Calculated properties

DFT (LDA) run on Ir2MgSc3 (No. 123), calcium substituting for magnesium, 1 in every 4 substituted finished: DOS near EF (about ±0.4 eV) = 0.717 states/eV per atom
DFT-HSE06 run on Zr2AuAl2 (C2/m) finished: DOS near EF (about ±0.4 eV) = 0.427 states/eV per atom
SOGGA run on Al2Pd (No. 225), mercury substituting for aluminum, 1 in every 32 substituted (remark: doubtful) finished: DOS near EF (about ±0.4 eV) = 0.350 states/eV per atom
optB88-vdW run on Hf2Ni4Si4Ti (No. 71), cobalt substituting for nickel, 1 in every 12 substituted finished: DOS near EF (about ±0.4 eV) = 0.439 states/eV per atom
r2SCAN+SOC run on FeSi-type AlPt, silicon substituting for platinum, 12.5% Si doping finished: DOS near EF (about ±0.4 eV) = 0.251 states/eV per atom
DFT-r2SCAN run on In4Mg5Pd4 (No. 2), neutral missing magnesium atom (site 1 of 2), 26-atom host supercell (remark: doubtful) finished: DOS near EF (about ±0.4 eV) = 0.292 states/eV per atom
r2SCAN+D3(BJ)-ATM run on A15 V3Au (Pm-3n), Sb substituting for Au, 12.5% Sb finished: DOS near EF (about ±0.4 eV) = 1.235 states/eV per atom
DFT-HSE06 run on S4Se3SiY8 (No. 166), tellurium substituting for selenium, 1 in every 6 substituted finished: DOS near EF (about ±0.4 eV) = 0.308 states/eV per atom
DFT-PBEsol run on AgBa2Pb2Zn (No. 12) finished: DOS near EF (about ±0.4 eV) = 0.708 states/eV per atom, energy relative to the composition-weighted average of BaZnPb and BaAgPb in their P63/mmc forms = -8.478 meV per atom
DFT (LDA) run on AlNi4Zr5 (No. 83) finished: DOS near EF (about ±0.4 eV) = 0.815 states/eV per atom
DFT-HSE06 run on CoRu3Si5W (No. 99), manganese substituting for ruthenium (next to 1 Co, 4 Ru, 8 Si and 1 W), 1 in every 12 substituted finished: DOS near EF (about ±0.4 eV) = 0.348 states/eV per atom
SCAN run on Al3FeSi2Ti3 (No. 189), vanadium substituting for titanium, 16.7% V doping finished: DOS near EF (about ±0.4 eV) = 0.673 states/eV per atom
rev-vdW-DF2 run on Yb2CdS4 (I41/amd), neutral Cd vacancy, 28-atom cell finished: DOS near EF (about ±0.4 eV) = 0.411 states/eV per atom
DFT-PBEsol run on MnRuFeAl (R3m), neutral Fe-on-Mn antisite, 32-atom cell (remark: doubtful: the average over energy may be far from the value at the Fermi level itself, and can even change the other way) finished: DOS near EF (about ±0.4 eV) = 0.655 states/eV per atom
DFT-r2SCAN run on Co5GaNi2 (No. 38), silicon substituting for gallium, 1 in every 4 substituted finished: DOS near EF (about ±0.4 eV) = 0.777 states/eV per atom, spin polarization near the Fermi level = -59.23 %, total spin magnetic moment of the cell = 38.45 μB, maximum site-projected spin moment = 1.979 μB
DFT-PBEsol run on ScHf3Al8 (P3m1), Pb substituting for Al (site 3 of 4), 1 in 24 finished: DOS near EF (about ±0.4 eV) = 0.403 states/eV per atom
DFT-PBEsol run on Mo5V4 (No. 12) finished: DOS near EF (about ±0.4 eV) = 0.681 states/eV per atom
DFT-r2SCAN run on CuIr3Zn4 (No. 139) finished: DOS near EF (about ±0.4 eV) = 0.397 states/eV per atom
GAM run on ScNiGa4 (P21/m), Cd substituting for Ga (2-fold site), 1 in 16 finished: DOS near EF (about ±0.4 eV) = 0.332 states/eV per atom
DFT-PBEsol run on ordered Zr0.25Ti0.75Ge0.75Si1.25 (No. 3), indium substituting for germanium (next to 2 Ge, 3 Si, 3 Ti and 2 Zr), 1 in every 9 substituted finished: DOS near EF (about ±0.4 eV) = 0.402 states/eV per atom
DFT-HSE06 run on AlAu4 (No. 87) finished: DOS near EF (about ±0.4 eV) = 0.234 states/eV per atom
DFT-r2SCAN run on Cu4NbRu (No. 216) finished: DOS near EF (about ±0.4 eV) = 0.573 states/eV per atom
DFT-r2SCAN run on Hf3Zr2TaN6 (P3m1), P substituting for N (site 1 of 6), 16.7% P finished: DOS near EF (about ±0.4 eV) = 0.301 states/eV per atom
DFT-PBEsol run on Al3Co3NbTa (No. 99), ruthenium substituting for cobalt (next to 4 Al, 4 Co and 4 Ta), 1 in every 12 substituted finished: DOS near EF (about ±0.4 eV) = 0.788 states/eV per atom, spin polarization near the Fermi level = 1.93 %, total spin magnetic moment of the cell = 2.295 μB, maximum site-projected spin moment = 0.258 μB
DFT (LDA) run on C4Nb2TaTi (No. 123), molybdenum substituting for tantalum, 1 in every 4 substituted finished: DOS near EF (about ±0.4 eV) = 0.355 states/eV per atom
DFT-r2SCAN run on Cu3MgNi2 (No. 12), platinum substituting for copper, 1 in every 18 substituted finished: DOS near EF (about ±0.4 eV) = 0.620 states/eV per atom
DFT-PBEsol run on Mo2Si (No. 140), tantalum substituting for molybdenum, 1 in every 16 substituted finished: DOS near EF (about ±0.4 eV) = 0.727 states/eV per atom
optB88-vdW run on CoFe5 (No. 164), zinc substituting for cobalt, 25% Zn doping finished: DOS near EF (about ±0.4 eV) = 1.527 states/eV per atom, spin polarization near the Fermi level = -30.49 %, total spin magnetic moment of the cell = 53.74 μB, maximum site-projected spin moment = 2.472 μB
r2SCAN+SOC run on Sc5Si3 (No. 193), barium substituting for scandium (8-fold site), 1 in every 20 substituted finished: DOS near EF (about ±0.4 eV) = 0.583 states/eV per atom
HSE12s run on CoSc6Te2 (No. 189), neutral cobalt self-interstitial, 27-atom host supercell finished: DOS near EF (about ±0.4 eV) = 0.595 states/eV per atom
r2SCAN-L run on YNi3Si3 (I4/mmm), neutral Ni vacancy (5-fold site), 28-atom cell finished: DOS near EF (about ±0.4 eV) = 0.421 states/eV per atom
SG4 run on cubic Laves phase Cr2Ti, sodium substituting for chromium, 1 in every 16 substituted finished: DOS near EF (about ±0.4 eV) = 0.967 states/eV per atom